DFT results

Crystal & Case & Functional & Si-Ge distance at the transition state (a bond that the reaction forms) [Å] & H-Ge distance at the transition state (a bond that the reaction forms) [Å] & Si-H distance at the transition state (a bond that the reaction breaks) [Å] & Lower bound on the transition state's imaginary frequency [cm-1] \\
\hline
H-terminated Ge(110) except at the reaction site & reaction SiH3CH3(g) → SiH2CH3* + H* (dissociative adsorption) at two bonded surface atoms (bare Ge and bare Ge), 1.36 nm² surface cell & r2SCAN+rVV10 & 2.88 & 1.64 & 1.87 & 279 \\
2×1-reconstructed Si(001), otherwise H-terminated & reaction Si2H6(g) → Si2H5* + H* (dissociative adsorption) at the two atoms of one dimer (bare Ge and bare Ge), 2.36 nm² surface cell & r2SCAN+rVV10 & 2.85 & 1.67 & 1.75 & 178 \\